compound & symmetry & case & functional & remark & result \\
\hline
Ta2VO6 & P42/mnm & P substituting for O (site 2 of 2), 1 in 24 & HISS & not the ground state & theoretical HOMO-LUMO gap 1.490 eV; net spin magnetisation per cell 11 μB; largest local spin magnetic moment μ_spin 2.359 μB \\
Al₈O₄PbTi₂₃ & P4mm, no. 99 & - & HSE & - & theoretical HOMO-LUMO gap 0.000 eV \\
Ba₂O₅W & Pnma, no. 62 & W-site vanadium, 1 in 4 & M05-2X & - & theoretical HOMO-LUMO gap 4.391 eV; net spin magnetisation per cell 1 μB; largest local spin magnetic moment μ_spin 0.324 μB \\
MoSeTe & P63mc & neutral Se vacancy, 24-atom cell & r2SCAN+rVV10 & - & theoretical HOMO-LUMO gap 0.094 eV \\
Ca₂FeLaO₆ & R3̄, no. 148 & neutral vacant O site (VO), 40-atom cell & HSE & not the ground state & theoretical HOMO-LUMO gap 1.224 eV; net spin magnetisation per cell 12 μB; largest local spin magnetic moment μ_spin 3.449 μB \\
AlB₃N₄ & R3m, no. 160 & N-site As (AsN) (site 2 of 4), 25% As & AM05 & - & theoretical HOMO-LUMO gap 0.000 eV \\
Sb₂Sc₆W & P31m, no. 157 & neutral vacant Sb site (VSb), 27-atom cell & HSE & - & theoretical HOMO-LUMO gap 0.000 eV \\
HLiTe & Pmc2₁, no. 26 & Te-site P (PTe) (site 2 of 2), 25% P & GGA-PBEsol & - & theoretical HOMO-LUMO gap 0.000 eV \\
AlBiMg₂O₆ & R3, no. 146 & Al-site In (InAl), 1 in 4 & RS-DDH & - & theoretical HOMO-LUMO gap 3.499 eV \\
RbGaBiH & P3m1 & Te substituting for Bi, 16.7% Te & HSE & - & theoretical HOMO-LUMO gap 0.000 eV \\
ordered Cd₀.₅Zn₀.₅I₂ & P4̄m2, no. 115 & neutral vacant Zn site (VZn), 24-atom cell & DD-PBE0 & - & theoretical HOMO-LUMO gap 2.089 eV \\
HgNaPbSb & F4̄3m, no. 216 & Pb-site Bi (BiPb), 25% Bi & HSE & - & theoretical HOMO-LUMO gap 0.000 eV \\
Ag₂FeSe₄Sn & Pmn2₁, no. 31 & - & GGA-PBEsol & - & theoretical HOMO-LUMO gap 0.000 eV \\
AcITl & - & neutral Tl-on-I antisite defect (TlI) in a sheet, 24-atom cell & BEEF-vdW & - & theoretical HOMO-LUMO gap 0.069 eV \\
GeSi₂ & P6₃/mmc, no. 194 & - & GGA-PBEsol & - & theoretical HOMO-LUMO gap 0.131 eV \\
As₅Nb₂P₃Ta₂ & Cm, no. 8 & neutral As interstitial (Asᵢ), 36-atom cell & HSE & - & theoretical HOMO-LUMO gap 0.000 eV \\
LiMnSb & P4/nmm, no. 129 & neutral Mn-on-Sb antisite defect (MnSb), 24-atom cell & r2SCAN+rVV10 & doubtful: the moment doesn't fit the electron count, so bands are partly filled on this k-mesh & theoretical HOMO-LUMO gap 0.000 eV \\
Ag₃AuSe₂ & R32, no. 155 & Au-site Cd (CdAu), 1 in 4 & HSE & - & theoretical HOMO-LUMO gap 0.000 eV \\
GaIn₃PSb₃ & P1, no. 1 & P-site Si (SiP), 1 in 4 & SG4 & - & theoretical HOMO-LUMO gap 0.000 eV \\
SrY2F8 & P4/mmm & O substituting for F, 1 in 24 & DFT-LDA & - & theoretical HOMO-LUMO gap 0.638 eV \\
ordered Ga₀.₈Al₀.₂Sb & Cm, no. 8 & neutral Ga-on-Sb antisite defect (GaSb) (site 5 of 5), 30-atom cell & DFT-LDA & - & theoretical HOMO-LUMO gap 0.000 eV \\
Ba₂MnO₆U & Fm3̄m, no. 225 & U-site W (WU), 1 in 4 & r²SCAN & - & theoretical HOMO-LUMO gap 0.169 eV \\
Al₃As₂GaSb₂ & R3m, no. 160 & As-site Si (SiAs) (next to 4 Al), 1 in 8 & GGA-PBEsol & - & theoretical HOMO-LUMO gap 0.000 eV \\
FeC₆N₆H₈O₂ & C2/m, no. 12 & O-site S (SO), 1 in 4 & HSE & - & theoretical HOMO-LUMO gap 3.120 eV; net spin magnetisation per cell 8 μB; largest local spin magnetic moment μ_spin 3.644 μB \\
AgAlHg₂Se₄ & I4̄2m, no. 121 & - & vdW-DF2 & - & theoretical HOMO-LUMO gap 0.000 eV \\
Cd₃Pb₄Se₈Sn & Pm, no. 6 & neutral Sn interstitial (Snᵢ), 32-atom cell & HSE & doubtful: a label or description may not fit the structure that was computed & theoretical HOMO-LUMO gap 0.000 eV \\
Ca₄N₄Ti & P1̄, no. 2 & Ti-site Ta (TaTi), 1 in 4 & r2SCAN+rVV10 & - & theoretical HOMO-LUMO gap 0.000 eV \\
Cr₂MnO₆Sn & R3, no. 146 & Cr-site Fe (FeCr) (site 2 of 2), 1 in 8 & HSE & - & theoretical HOMO-LUMO gap 2.260 eV; net spin magnetisation per cell 6 μB; largest local spin magnetic moment μ_spin 4.551 μB \\
Al6Ge5 & R-3c & Bi substituting for Al, 2.78% Bi & mBJ & - & theoretical HOMO-LUMO gap 0.189 eV \\
Pb₄S₂SeTe & C2, no. 5 & neutral Pb-on-Te antisite defect (PbTe), 32-atom cell & r²SCAN & - & theoretical HOMO-LUMO gap 0.000 eV \\
Cu2HgSnTe4 & I-42m & Bi substituting for Sn, 1 in 4 & HSE & doubtful: the moment doesn't fit the electron count, so bands are partly filled on this k-mesh & theoretical HOMO-LUMO gap 0.000 eV; net spin magnetisation per cell 0.500 μB; largest local spin magnetic moment μ_spin 0.042 μB \\
ordered InAs₀.₈₇₅Sb₀.₁₂₅ & R3, no. 146 & - & HSE & - & theoretical HOMO-LUMO gap 0.026 eV \\